Within DFT (r2SCAN), Ta2W3C2N3 (P3m1) is found to have a formation energy from the elements of -0.60 eV per atom.
TaPd₂Ni (I4/mmm, tetragonal) was studied in PET-OMat-S (machine-learned potential), where its formation energy from the elements equals -0.41 eV per atom.
Mg3Y2Co2 (C2/m) was studied in MACE-MPA-0 (machine-learned potential), where its formation energy from the elements equals -0.13 eV per atom.
Cs₂LaYO₄ (P2/m, monoclinic) was studied in DFT (r2SCAN), where its formation energy from the elements equals -2.88 eV per atom.
Within DFT (PBEsol), Mg₂SnO₃ (P2/m, monoclinic) is found to have a formation energy from the elements of -1.96 eV per atom.
Within hybrid DFT (HSE06), KTlIn₂Cl₄ (P2/m, monoclinic) (remark: doubtful: it includes the strain energy of another functional's geometry) is found to have a formation energy from the elements of -1.17 eV per atom.
ordered Zr₀.₂₅Ti₀.₇₅Si₀.₇₅Ge₀.₂₅ (Pm, monoclinic) was studied in DFT (LDA) (remark: doubtful: it includes the strain energy of another functional's geometry), where its formation energy from the elements equals -0.82 eV per atom.
Within DFT (r2SCAN), CdSn₃S₄ (R3̄m, rhombohedral) is found to have a formation energy from the elements of -0.46 eV per atom.
Ba₃GeSe₄ (P4/mmm, tetragonal) was studied in DFT (PBEsol), where its formation energy from the elements equals -1.49 eV per atom.
LaCu₂BiO₂S₂ (Cmm2, orthorhombic) was studied in SevenNet-0 (machine-learned potential), where its formation energy from the elements equals -1.39 eV per atom.
Fe₃In₂ (R3̄m, rhombohedral) was studied in DFT (r2SCAN) (remark: doubtful: it includes the strain energy of another functional's geometry), where its formation energy from the elements equals 0.14 eV per atom.
Within rev-vdW-DF2, TiS₂ (titanium disulfide) (P6₃/mmc, hexagonal) is found to have a formation energy from the elements of -1.32 eV per atom. When TiS2 (hexagonal, P-3m1) is measured, the formation enthalpy is -407.1 kJ/mol (298 K).